First-principles data

Q: What does DFT (PBE) give for MoRuGe2Si2 [Amm2]?
A: The ΔHf is -0.2 eV atom⁻¹.